| Crystal | Symmetry | Method | Shear modulus G [GPa] | Tensile modulus [GPa] |
|---|---|---|---|---|
| Nb2Te3 | C2/m | r²SCAN+rVV10 | 33 | 83 |
| FeTeSe | #31 | r2SCAN meta-GGA | 33 | 83 |
| Co8Ge | #139 | GGA-PBEsol | 103 | 269 |
| Li2BaI4 | #97 | r2SCAN meta-GGA | 10 | 25 |